Computed values

formula  space group  functional  density of states at the Fermi level [per eV per atom]
orthorhombic Cr1 Ir2 Ru1  Pmm2, no. 25  r²SCAN  0.55
La3Co2Zn3  Cmcm  r²SCAN  0.71
rhombohedral Co8 Ti1 Zr3  R3m, no. 160  r²SCAN  0.61
hexagonal Al2 Nb6 Ni1  P-62m, no. 189  r²SCAN  0.70
triclinic Ba3 O9 Pb2 Sb1  P-1, no. 2  r²SCAN  0.083
NbVCo  Amm2  r²SCAN  0.86
orthorhombic Al1 Co2 Tm2  Immm, no. 71  r²SCAN  0.72
orthorhombic Co1 Sb1 Se1  Pmn2_1, no. 31  r²SCAN  0.11
orthorhombic Pt1 Sn3 V12  Pmmm, no. 47  r²SCAN  0.98
orthorhombic Au1 La1 Zn1  Pnma, no. 62  r²SCAN  0.50
Nb2V2GeSi  P4mm  r²SCAN  0.41
tetragonal Ag4 Au4 Pd1  I4/mmm, no. 139  r²SCAN  0.24
TiPtAl  P-62m  r²SCAN  0.36
rhombohedral Ba3 Bi1 O6  R-3, no. 148  r²SCAN  0.64
Ti4GeC2Sb  P-6m2  r²SCAN  0.50
Lu3Pd5  Cmcm  r²SCAN  0.31
orthorhombic Bi6 Sc5 Zr5  Amm2, no. 38  r²SCAN  0.54
Sc2RhPtAl4  Amm2  r²SCAN  0.54
rhombohedral Mo3 Ta2  R-3m, no. 166  r²SCAN  0.42
cubic Co2 Pt1 S4  Fd-3m, no. 227  r²SCAN  0.45
LaNb6Sn5  R-3m  r²SCAN  0.44
Cu2GaTeSe2  Cc  r²SCAN  0.45
LaMg2GaN  Cmcm  r²SCAN  0.19
tetragonal Al2 In1 Pt9  P4/mmm, no. 123  r²SCAN  0.68
Mn3Ni2  P4/mmm  r²SCAN  0.39
tetragonal Nb1 Sn4 Ti1  I4/mcm, no. 140  r²SCAN  0.65
tetragonal Bi1 Ga2 La5  I4/mcm, no. 140  r²SCAN  0.71
monoclinic Al9 Ir3 Sr2  C2/c, no. 15  r²SCAN  0.35
rhombohedral O6 Pt1 Sr3  R-3, no. 148  r²SCAN  0.61
hexagonal Ag3 Ga3 Sn1  P6_3/mmc, no. 194  r²SCAN  0.42
La2MgNi4As3  P-4m2  r²SCAN  0.61
monoclinic Mg2 Zr1  C2/m, no. 12  r²SCAN  0.65